According to PET-OMAD-S (machine-learned potential), Zn3Hg5S8 (Pm) has a bulk modulus of 64 GPa.